Simulation summary

crystal, symmetry, case, theory, nuclear quadrupole coupling constant (NQCC) of gallium-69 [MHz], quadrupolar asymmetry parameter η_Q, ∫(ρ↑ − ρ↓) dV over the atom's Voronoi cell [electrons], net s-electron spin within the atom's projector augmented-wave sphere [electrons], p contribution to the site's PAW-sphere spin magnetisation [electrons], d contribution to the site's PAW-sphere spin magnetisation [electrons]
wurtzite gallium nitride, P6₃mc, "Ca on the Ga site neighboring Sn on the Ga site (Ca_Ga–Sn_Ga), charge +1, spin 1/2, about C1 symmetry, nucleus: Ga with 4 N at 1.92 to 1.95 Å, 1.95 Å from the atom with the most spin", HSE06, 20.3, 0.44, -0.008, -0.006, -0.012, 0.008